{"formula": "MgZn3Se4", "sg": "I-42m", "case": "(110) surface", "xc": "band alignment in G0W0 (on r2SCAN's bands)", "G0W0 ionization potential of the most stable surface [eV]": 7.14, "electron affinity χ at the G_0W_0 level [eV]": 3.95}